Calculated properties

Task: estimate the r2SCAN result for BaAl in R-3m.
Answer: cell parameter a 4.578 Å and cell length c 28.05 Å

Q: What does r2SCAN give for a molybdenum dopant on a magnesium site ($\mathrm{Mo_{Mg}}$) in orthorhombic MgVO$_{3}$ in Cmcm, No. 63 (dopant: Mo, 16.7%)?
A: The cell parameter a is 5.279 Å, the length of lattice vector b is 10.13 Å, the cell length c is 5.270 Å, the ⟨d⟩ from the doped site to its 5 NNs is 2.024 Å and the per-atom volume change ΔV/V$_{0}$ is 1.671 %.